Task: estimate the r2SCAN with HSE06 band edges result for the point defect O_Cl in monoclinic Pb₂NbO₈Se₂Cl (#4) (remark: further charges may be stable).
Answer: (0/−) thermodynamic transition level above the valence band edge 1.43 eV and (0/−) thermodynamic transition level below the conduction band edge 2.17 eV